compound, case, functional, remark, ¹⁷O quadrupole coupling C_Q (eQV_zz/h) [MHz]
amorphous InGaZnO4, "O atom (bonded to 1 In and 3 Zn; 3.66 Å from the defect) at an O vacancy holding two H (charge +2; as one H on metal and a hydroxyl; the missing O was bonded to 3 In and 1 Ga; nearest metals In at 2.1 Å, In at 2.2 Å, Ga at 2.3 Å, In at 2.4 Å and Ga at 3.4 Å)", LAK on r²SCAN geometries, such values missed their lab check; a learned potential made the glass, 3.02